Simulation summary

DD-PBE0 gives F occupying the oxygen site in amorphous 3:1:2 In-Ga-Zn oxide (at an O site originally bonded to In at 2.08 Å, In at 2.16 Å, In at 2.20 Å, In at 2.28 Å) (remark: a learned potential made the glass; not checked against measurements; one site in one model; one of its charges may have a lower form) a transition level below conduction band (+1/-1) of -0.38 eV. DD-PBE0 gives fluorine substituting for oxygen in amorphous gallium zinc oxide with Ga:Zn = 1:5 (at an O site originally bonded to Ga at 1.80 Å, Ga at 1.82 Å, Zn at 1.96 Å) (remark: a learned potential made the glass; not checked against measurements; one site in one model; one of its charges may have a lower form; the ion has left its site, so it's more like an interstitial near a neutral vacancy; includes a lasting rearrangement of the glass) a transition level below conduction band (+1/-1) of -0.18 eV. r²SCAN+rVV10+SOC gives Cd on B's site beside a vacancy of N in free-standing monolayer h-BN (remark: the electrons may not be bound; the conduction band edge is a weakly bound state; such values missed their lab check) a transition level below conduction band (-1/-2) of -0.80 eV. DD-PBE0 predicts that interstitial hydrogen in amorphous indium hafnium zinc oxide (In:Hf:Zn = 3:1:2) (145-atom sample no. 4) (remark: a learned potential made the glass; not checked against measurements) has a transition level below conduction band (+1/-1, between each charge's most stable site, counting only the hydride at -1) of -0.19 eV and a transition level below conduction band (+1/-1, between each charge's most stable site) of -0.06 eV. HSE06 gives an interstitial O2 molecule in amorphous InGaZnO4 of low density (4.75 g/cm³) (mean over sites beside voids) (remark: a learned potential made the glass; not checked against measurements, and a related check on crystals missed) a transition level below conduction band (0/-2) of 0.24 eV, a transition level below conduction band (0/-1) of 0.49 eV and a transition level below conduction band (-1/-2) of -0.01 eV. HISS gives F occupying the oxygen site in amorphous 2:1:1 In-Ga-Zn oxide (at an O site originally bonded to Ga at 1.84 Å, Zn at 1.86 Å, In at 2.14 Å) (remark: a learned potential made the glass; not checked against measurements; one site in one model; one of its charges may have a lower form; includes a lasting rearrangement of the glass; in a larger cell the conduction band may take its electrons) a transition level below conduction band (+1/-1) of -0.77 eV. DD-RSH-CAM gives strontium incorporated on the silicon sublattice in tetragonal GeSi3 in P-4m2, No. 115 (an ordered alloy, on the 2g site with 2 Si + 2 Ge neighbours at a mean 2.38 Å) (remark: a charge may not be stable; may be too deep; this method missed its lab check) a transition level below conduction band (-1/-2) of 0.00 eV. DD-PBE0 gives interstitial hydrogen in amorphous indium silicon zinc oxide (In:Si:Zn = 3:1:2) (mean over samples) (remark: a learned potential made the glass; not checked against measurements) a transition level below conduction band (+1/-1, between each charge's most stable site, counting only the hydride at -1) of -0.30 eV. DD-PBE0 predicts that nitrogen substituting for oxygen in amorphous gallium zinc oxide with Ga:Zn = 2:1 (at an O site originally bonded to Ga at 1.94 Å, Zn at 1.97 Å, Zn at 1.98 Å, Ga at 2.13 Å) (remark: a learned potential made the glass; not checked against measurements, and a related check on crystals missed; one site in one model; includes a lasting rearrangement of the glass) has a transition level below conduction band (+1/-1) of 2.26 eV and a transition level above valence band (+1/-1) of 2.17 eV. DD-PBE0 gives V_O in a-In-Si-O (In:Si = 5:1) (mean over sites) (remark: a learned potential made the glass; not checked against measurements; leaves out sites that trap nothing, so probably too deep for the whole film; some of its traps are shallow in r2SCAN, and may ionise in a larger cell) a transition level below conduction band (+2/0) of -0.18 eV, a transition level below conduction band (+2/0, after any downhill hop at each charge) of -0.37 eV and a transition level below conduction band (+2/0, with both charges kept at one site) of -0.03 eV. r²SCAN gives interstitial hydrogen in amorphous indium gallium tin oxide (In:Ga:Sn = 4:1:1) (155-atom sample no. 3) (remark: a learned potential made the glass; not checked against measurements; the RPA puts such levels lower in energy; the trap may ionise in a larger cell) a transition level below conduction band (+1/-1, between each charge's most stable site) of -0.75 eV. HSE06 gives V_O in a-In-Ga-O (In:Ga = 3:1) (mean over 3 sites with 1 In + 2 Ga around the O site) (remark: a learned potential made the glass; not checked against measurements; the RPA puts such levels lower in energy; leaves out sites that trap nothing; some of its traps are shallow in r2SCAN, and may ionise in a larger cell) a transition level below conduction band (+2/0) of -0.62 eV and a transition level below conduction band (+2/0, after any downhill hop at each charge) of -0.53 eV. DD-RSH-CAM gives tungsten incorporated on the niobium sublattice in ferroelectric LiNbO3 (remark: spin-orbit coupling matters here, and is left out; less sure for a partly filled d or f shell; the carriers may be the host's own; a charge may not be stable) a transition level below conduction band (-1/-2) of 0.45 eV. HSE06 (relaxed in HSE06) predicts that oxygen vacancy in amorphous In–Ga–Zn–O (In:Ga:Zn = 3:2:1) (mean over samples) (remark: a learned potential made the glass; not checked against measurements; the RPA puts such levels lower in energy) has a transition level below conduction band (+2/0, between each charge's most stable site) of -0.17 eV. DD-RSH-CAM gives hafnium incorporated on the silicon sublattice in sinoite (Si2ON2) (remark: spin-orbit coupling matters here, and is left out; less sure for a partly filled d or f shell; a charge may not be stable; the carriers may be the host's own; the host's gap may be too wide) a transition level below conduction band (-2/-3) of 0.25 eV. DD-PBE0 gives a-Ga2O3:O_i (at a site where it rests at charge 0 as a peroxide ion, with O bonded to Ga at 1.97 Å, Ga at 1.98 Å, and O bonded to Ga at 1.94 Å, Ga at 1.95 Å) (remark: a learned potential made the glass; not checked against measurements, and a related check on crystals missed; a single hole may be bound too weakly; one site in one model; includes a lasting rearrangement of the glass) a transition level below conduction band (-1/-2) of 2.59 eV and a transition level above valence band (-1/-2) of 2.29 eV. HISS predicts that H_i defect in amorphous In-Hf oxide, cation ratio In:Hf = 5:1 (155-atom sample no. 3) (remark: a learned potential made the glass; not checked against measurements) has a transition level below conduction band (+1/-1, between each charge's most stable site, counting only the hydride at -1) of -0.46 eV and a transition level below conduction band (+1/-1, between each charge's most stable site) of -0.37 eV. DD-PBE0 predicts that interstitial H in amorphous In2O3 (in cells of 150 atoms) (mean over sites) (remark: a learned potential made the glass; not checked against measurements) has a transition level below conduction band (+1/-1, counting only the hydride at -1) of -1.30 eV. rev-vdW-DF2 predicts that H on Se's site in free-standing monolayer 1T-PtSe2 (remark: such values missed their lab check) has a transition level below conduction band (0/-1) of 0.16 eV. HISS predicts that interstitial O in amorphous In-Ga-Zn oxide (In:Ga:Zn = 1:2:1) (at a site where it rests at charge 0 as a peroxide ion, with O bonded to Ga at 1.93 Å, Zn at 1.99 Å, and O bonded to Ga at 1.84 Å) (remark: a learned potential made the glass; not checked against measurements, and a related check on crystals missed; a single hole may be bound too weakly; one site in one model) has a transition level below conduction band (0/-1) of 1.15 eV, a transition level below conduction band (-1/-2) of 2.00 eV, a transition level above valence band (0/-1) of 2.67 eV and a transition level above valence band (-1/-2) of 1.82 eV. r²SCAN gives interstitial O in amorphous In-Ga-Zn oxide (In:Ga:Zn = 4:1:1) (at a site where it rests at charge 0 as a peroxide ion, with O bonded to Zn at 2.08 Å, In at 2.16 Å, and O bonded to In at 2.18 Å, In at 2.31 Å, Zn at 2.36 Å) (remark: a learned potential made the glass; not checked against measurements, and a related check on crystals missed; the RPA puts such levels lower in energy; one site in one model) a transition level below conduction band (0/-2) of 0.48 eV. HISS predicts that oxygen vacancy in amorphous In–Ga–Mg–O (In:Ga:Mg = 1:1:1) (mean over sites) (remark: a learned potential made the glass; not checked against measurements; at some sites another trap is over 1 eV lower) has a transition level below conduction band (+2/0) of 0.64 eV, a transition level below conduction band (+2/0, after any downhill hop at each charge) of 0.51 eV and a transition level below conduction band (+2/0, with both charges kept at one site) of 0.77 eV. HSE06 predicts that interstitial O in amorphous In-Ga-Zn oxide (In:Ga:Zn = 3:1:1) (at a site where it rests at charge 0 as a peroxide ion, with O bonded to Zn at 1.99 Å, In at 2.18 Å, and O bonded to In at 2.15 Å, In at 2.24 Å, In at 2.64 Å) (remark: a learned potential made the glass; not checked against measurements, and a related check on crystals missed; a single hole may be bound too weakly; one site in one model) has a transition level below conduction band (0/-1) of -0.06 eV and a transition level above valence band (0/-1) of 2.24 eV. DD-RSH-CAM predicts that titanium in an interstitial position in HfZrO4 in Cmmm, No. 65 (remark: a lower state may be missing; less sure for a partly filled d or f shell; the carriers may be the host's own; a charge may not be stable; this method missed its lab check) has a transition level below conduction band (-1/-2) of 0.54 eV. r²SCAN gives a V_O filled by one H in amorphous In-Sn-O, In:Sn = 5:1 (mean over sites) (remark: a learned potential made the glass; not checked against measurements; the RPA puts such levels lower in energy; some of its traps are shallow in r2SCAN, and may ionise in a larger cell; leaves out sites that trap nothing; at some sites another trap is over 1 eV lower) a transition level below conduction band (+1/-1) of -1.39 eV and a transition level below conduction band (+1/-1, after any downhill hop at each charge) of -1.57 eV. HSE06 gives a V_O filled by one H in amorphous In-W-O, In:W = 5:1 (mean over 4 sites with 4 In around the site) (remark: a learned potential made the glass; not checked against measurements; the RPA puts such levels lower in energy; single trapped electrons weren't searched, and may be lower in hybrids; some of its traps are shallow in r2SCAN, and may ionise in a larger cell) a transition level below conduction band (+1/-1) of -0.22 eV and a transition level below conduction band (+1/-1, after any downhill hop at each charge) of -0.46 eV. HISS predicts that interstitial O in amorphous In-Ga-Zn oxide (In:Ga:Zn = 2:1:3) (at a site where it rests at charge 0 as a peroxide ion, with O bonded to Zn at 1.98 Å, Zn at 2.06 Å, Zn at 2.07 Å, and O bonded to Zn at 1.92 Å, In at 2.20 Å) (remark: a learned potential made the glass; not checked against measurements, and a related check on crystals missed; one site in one model) has a transition level below conduction band (0/-2) of 1.16 eV and a transition level above valence band (0/-2) of 1.99 eV. DD-RSH-CAM gives arsenic incorporated on the lead sublattice in tetragonal PbTiO3 in P4mm, No. 99 (remark: a lower state may be missing; a charge may not be stable; this method missed its lab check) a transition level below conduction band (0/-1) of 0.04 eV. DD-PBE0 gives H_i defect in amorphous In-Ge oxide, cation ratio In:Ge = 5:1 (155-atom sample no. 4) (remark: a learned potential made the glass; not checked against measurements) a transition level below conduction band (+1/-1, between each charge's most stable site, counting only the hydride at -1) of -0.75 eV and a transition level below conduction band (+1/-1, between each charge's most stable site) of -0.30 eV. r²SCAN predicts that F occupying the oxygen site in amorphous 2:2:1 In-Ga-Zn oxide (at an O site originally bonded to In at 2.05 Å, In at 2.13 Å, In at 2.16 Å) (remark: a learned potential made the glass; not checked against measurements; one site in one model; includes a lasting rearrangement of the glass) has a transition level below conduction band (+1/-1) of -0.43 eV. HSE06 gives molybdenum incorporated on the aluminum sublattice in monoclinic ScAl7N8 in Cm, No. 8 (an ordered alloy, on the 2a site with 4 N neighbours at a mean 1.91 Å) (remark: less sure for a partly filled d or f shell; a charge may not be stable; the host's gap may be too narrow) a transition level below conduction band (-1/-2) of 0.13 eV. DD-PBE0 predicts that (O2)_i in amorphous In–Ga–Zn–O (In:Ga:Zn = 2:1:2) (at a site beside a void where it rests at charge 0 as a triplet O2 molecule, with O bonded to no metal, and O bonded to no metal) (remark: a learned potential made the glass; not checked against measurements, and a related check on crystals missed; one site in one model) has a transition level below conduction band (-1/-2) of 1.40 eV.